formula & symmetry & case & theory & result \\
\hline
FeCoS2 & P-4m2 & on the lattice of MnCoS2 & LAK & density of states N(E) averaged over approximately EF ± 0.2 eV 0.370 states/eV per atom; ⟨vF⟩ 4.243 10⁵ m/s \\
CsRbTe2 & Pmc2_1 & - & DFT (r2SCAN) & mass per unit volume 4.526 g/cm³; mean nearest-neighbour distance 3.276 Å; lattice constant a 4.986 Å; b-axis length 6.108 Å; cell parameter along the c axis 11.41 Å; average distance from Cs to its 11 nearest neighbors 3.933 Å \\